tantalum pentoxide (space group C2/m), relaxed from C2; PBEsol; shortest Ta nearest-neighbor distance 1.857 Å